Calculations on ordered Cd₀.₂₅Zn₀.₇₅S₀.₇₅Te₀.₂₅ (#156) (+1.5% uniaxial deformation along [11̄00]) with DFT-HSE06 yield a lattice constant a of 4.084 Å, a lattice constant c of 13.24 Å, a density of 4.670 g/cm³, a mean distance to the nearest neighbour of 2.418 Å, a shortest distance from S to its first shell of neighbours of 2.333 Å and a longest distance from S to its first shell of neighbours of 2.549 Å.
Calculations on GaGd₃C (#221) with DFT-PBEsol yield a lattice constant a of 4.842 Å, a density of 8.097 g/cm³ and a mean distance to the nearest neighbour of 2.621 Å.
With DFT-HSE06, we obtain for Bi₃Ni₂Fe₂Zr₄Sb (#5) a lattice constant a of 13.70 Å, a lattice constant b of 6.149 Å, a lattice constant c of 6.147 Å, a density of 9.612 g/cm³, a mean distance to the nearest neighbour of 2.613 Å and a β of the conventional cell of 116.4 °.
With DFT-r2SCAN, we obtain for MgSnPAs (I212121) a lattice constant a of 5.955 Å, a lattice constant b of 6.027 Å, a lattice constant c of 11.72 Å, a density of 3.932 g/cm³ and a mean distance to the nearest neighbour of 2.557 Å.
Calculations on NiV (#11) with DFT-r2SCAN yield a lattice constant a of 2.479 Å, a lattice constant b of 4.148 Å, a lattice constant c of 4.535 Å, a density of 7.821 g/cm³, a mean distance to the nearest neighbour of 2.441 Å and a β of the conventional cell of 93.22 °.
Calculations on ordered Mg₀.₅Cd₀.₂₅Hg₀.₂₅Te (#156) with DFT-HSE06 yield a lattice constant a of 4.610 Å, a lattice constant c of 15.03 Å, a density of 5.234 g/cm³ and a mean distance to the nearest neighbour of 2.817 Å.
With DFT-r2SCAN, we obtain for WTa₂Ge₂Si₄ (#21) a lattice constant a of 4.779 Å, a lattice constant b of 8.376 Å, a lattice constant c of 6.569 Å, a density of 10.15 g/cm³ and a mean distance to the nearest neighbour of 2.556 Å.
With DFT-r2SCAN, we obtain for ordered Sn₀.₅Ge₀.₂₅Si₀.₂₅ (#5) (+2.4% uniaxial deformation along [100]) a lattice constant a of 8.796 Å, a lattice constant b of 8.586 Å, a lattice constant c of 7.346 Å, a density of 5.008 g/cm³, a mean distance to the nearest neighbour of 2.518 Å and a shortest distance from Si to its first shell of neighbours of 2.392 Å.